First-principles data

Within HISS, V_O plus 2 N replacing 2 neighboring O, near the a-SiO2/a-InGaZnO4 heterointerface (at a depth of 1.3 Å in amorphous InGaZnO4 from interface 1) (remark: one site in one model; a lower structure may be missing; the defect moves or rebonds away from this site; an unsure charge correction; not checked against measurements) is found to have a ΔE of passivation exchanging atoms with molecular N2 and O2 (negative means exothermic), E_F = midgap of amorphous InGaZnO4 of 7.57 eV.